Computed values

With rev-vdW-DF2, we obtain for MnSe [P-3m1] a calculated band-gap energy of 0.36 eV. In experiments on MnSe (NaCl type, Fm-3m), the band gap is 2.5 eV.